Calculated properties

With r2SCAN meta-GGA, we obtain for Ta2Ir5RuGe4 (I4/mmm) an atomic volume of 14.6 Å³ per atom.
With r2SCAN meta-GGA, we obtain for Ir2SnPb7 (Cm) (+1% equibiaxial strain in (001)) an atomic volume of 26.7 Å³ per atom.
With PET-OMat-S (machine-learned potential), we obtain for Li2PbSnS2Se2 (P2) (remark: doubtful) an atomic volume of 24.7 Å³ per atom.
Calculations on ordered Zn0.125Cd0.875Se0.125Te0.875 (Pmm2) with Stillinger-Weber (force field) yield an atomic volume of 32.4 Å³ per atom.